Calculated properties

With DFT-LDA, we obtain for Al substituting for Cu in chalcopyrite CuBSe2 (space group I-42d) (1 in 10) (remark: doubtful: the moment doesn't fit the electron count, so bands are partly filled on this k-mesh) a net magnetic moment of the simulation cell (spin only) of 0.667 μB and a largest atomic spin magnetic moment of 0.277 μB.

With DFT (PBEsol), we obtain for a neutral Ag vacancy in Rb2AgCoCl6 (space group Fm-3m) (40-atom cell) (remark: doubtful) a net magnetic moment of the simulation cell (spin only) of 1 μB.